Computed values

At the harmonic transition-state theory on r²SCAN+rVV10//rev-vdW-DF2 level, RuOF4(a) + AlH2(a) → RuOF3(a) + AlH2F(a) on a Ru(0001) surface (remark: the same calculation in rev-vdW-DF2 missed its lab check on barriers; further bonds break past the saddle) shows a log10 of the reverse rate constant in s⁻¹ at 300 °C, per site at unit coverages of -8.0. At the harmonic transition-state theory on optB88-vdW//rev-vdW-DF2 level, the elementary step SiBrN(CH3)2* → SiN(CH3)2* + Br* on Si-terminated MoSi2(10-11) (hexagonal phase) (remark: the same calculation in rev-vdW-DF2 missed its lab check on barriers; the surface itself rearranges) shows a log10 of the reverse rate constant in s⁻¹ at 300 °C, per site at unit coverages of 4.7. According to harmonic transition-state theory on r²SCAN+rVV10//rev-vdW-DF2, the reaction (CH3)3CNH2* + O* → (CH3)3CNH* + OH* on Mo(110) (remark: the same calculation in rev-vdW-DF2 missed its lab check on barriers) has a log10 of the reverse rate constant in s⁻¹ at 300 °C, per site at unit coverages of 7.1. According to harmonic transition-state theory on RPBE//rev-vdW-DF2, SiH3I* dissociation into SiH2I* and H* on the Si-terminated C49-TiSi2(021) surface (a < c < b) (remark: it probably has a faster way to split; further bonds break past the saddle) has a log10 of the reverse rate constant in s⁻¹ at 300 °C, per site at unit coverages of 3.3 and a log10 γ at 300 °C, γ = reaction probability per gas-surface collision of -7.7. At the harmonic transition-state theory on rev-vdW-DF2 level, the reaction Mo(NH3)Br4* → MoBr4* + NH3* on Mo/N-terminated β-Mo2N(001) (remark: this method missed its lab check on barriers; the program warned about an electronic state; no saddle was found on the path) shows a log10 of the reverse rate constant in s⁻¹ at 300 °C, per site at unit coverages of 3.1. At the harmonic transition-state theory on rev-vdW-DF2 level, the elementary step MoF5(ads) + H(ads) → MoF4(ads) + HF(ads) on the Si-terminated (110) surface of Mo3Si (remark: this method missed its lab check on barriers; a bond is so stretched that an adsorbate may be little more than its pieces; a lower path, on which other bonds change too, may exist; a lower minimum than the products' lies just after the saddle) shows a log10 of the reverse rate constant in s⁻¹ at 300 °C, per site at unit coverages of 4.4. At the harmonic transition-state theory on RPBE//rev-vdW-DF2 level, the reaction Si(CH3)3(OC(CH3)(CHC(CH3)(O)))* → Si(CH3)2(OC(CH3)(CHC(CH3)(O)))* + CH3* on Ir(111) shows a log10 of the reverse rate constant in s⁻¹ at 300 °C, per site at unit coverages of -8.8 and a log10 γ at 300 °C, γ = reaction probability per gas-surface collision of -27.2. At the harmonic transition-state theory on RPBE//rev-vdW-DF2 level, SiH3I* → SiH3* + I* on the Si-terminated TaSi2(10-12) surface (remark: the surface itself rearranges; it probably has a faster way to split; the saddle is mainly another motion than the bond's breaking) shows a log10 of the reverse rate constant in s⁻¹ at 300 °C, per site at unit coverages of 2.5. At the harmonic transition-state theory on RPBE//rev-vdW-DF2 level, the elementary step SiH3I* → SiH3* + I* on the Si-terminated (011) surface of MnP-type RhSi (axes b < a < c) (remark: no saddle was found on the path) shows a log10 of the reverse rate constant in s⁻¹ at 300 °C, per site at unit coverages of 4.9 and a log10 γ at 300 °C, γ = reaction probability per gas-surface collision of -4.6. At the harmonic transition-state theory on r²SCAN+rVV10//rev-vdW-DF2 level, the reaction Ti(CH3C(CH3)O)* → Ti* + CH3C(CH3)O* on Al-terminated Al3Ti(110) (remark: the same calculation in rev-vdW-DF2 missed its lab check on barriers) shows a log10 of the reverse rate constant in s⁻¹ at 300 °C, per site at unit coverages of 9.1. At the harmonic transition-state theory on RPBE//rev-vdW-DF2 level, Al(CH3)3Cl(ads) → Al(CH3)2Cl(ads) + CH3(ads) on RuAl(100) with Al termination (remark: only an estimate, as no saddle converged) shows a log10 of the reverse rate constant in s⁻¹ at 300 °C, per site at unit coverages of 5.7. According to harmonic transition-state theory on optB88-vdW//rev-vdW-DF2, Cl atom transfer from adsorbed WO2Cl to the Si-terminated (112) surface of tetragonal WSi2, leaving WO2* (remark: the same calculation in rev-vdW-DF2 missed its lab check on barriers; the surface itself rearranges; the saddle has no imaginary mode on a rigid slab) has a log10 of the reverse rate constant in s⁻¹ at 300 °C, per site at unit coverages of 8.9. According to harmonic transition-state theory on RPBE//rev-vdW-DF2, the elementary step Al(CH3)2* + TaBr5* → Al(CH3)2Br* + TaBr4* on Al-terminated Al3Ta(110) has a log10 of the reverse rate constant in s⁻¹ at 300 °C, per site at unit coverages of -1.2. At the harmonic transition-state theory on r²SCAN+rVV10//rev-vdW-DF2 level, TiHF3* -> TiF3* + H* on γ-TiAl(110) with Al termination (remark: the same calculation in rev-vdW-DF2 missed its lab check on barriers; the energy of spin polarization is rev-vdW-DF2's; the saddle is mainly another motion than the bond's breaking; the slab's lower magnetic state isn't used) shows a log10 of the reverse rate constant in s⁻¹ at 300 °C, per site at unit coverages of 8.9. At the harmonic transition-state theory on RPBE//rev-vdW-DF2 level, the surface reaction SiH3OC(CH3)(CHC(CH3)(O))_ads → acac_ads + SiH3_ads on Rh(211) (acac: acetylacetonate) (remark: a bond is so stretched that an adsorbate may be little more than its pieces; the path may rise further; it probably has a faster way to split; only an estimate, as no saddle converged; further bonds break past the saddle) shows a log10 of the reverse rate constant in s⁻¹ at 300 °C, per site at unit coverages of -4.1. According to harmonic transition-state theory on r²SCAN+rVV10//rev-vdW-DF2, the reaction SiH3I* → SiH2I* + H* on Si-terminated NbSi2(10-12) (remark: the same calculation in rev-vdW-DF2 missed its lab check on barriers; a bond is so stretched that an adsorbate may be little more than its pieces; it probably has a faster way to split; the saddle is mainly another motion than the bond's breaking) has a log10 of the reverse rate constant in s⁻¹ at 300 °C, per site at unit coverages of -0.3. According to harmonic transition-state theory on RPBE//rev-vdW-DF2, the reaction Cu(CH3N(CH3)CH2C(CH3)O)(dmap)* → Cu(dmap)* + CH3N(CH3)CH2C(CH3)O* on Al-terminated θ-CuAl2(001) (dmap: 1-dimethylamino-2-propoxide) (remark: an earlier saddle may be higher) has a log10 of the reverse rate constant in s⁻¹ at 300 °C, per site at unit coverages of -1.6. According to harmonic transition-state theory on RPBE//rev-vdW-DF2, the formation of Al(Me-amd)(CH3)* and CH3* from Al(Me-amd)(CH3)2* at the Al/Co-terminated (110) surface of CoAl (Me-amd: N,N'-dimethylacetamidinate) has a log10 of the reverse rate constant in s⁻¹ at 300 °C, per site at unit coverages of 7.0 and a log10 γ at 300 °C, γ = reaction probability per gas-surface collision of -9.3.